First-principles data

Task: estimate the r2SCAN result for Au2Ba2Ge3Mg2Si (space group C2, no. 5).
Answer: mean distance from Si to its 5 nearest neighbours 2.614 Å and mean distance from Ge to its 5 nearest neighbours 2.713 Å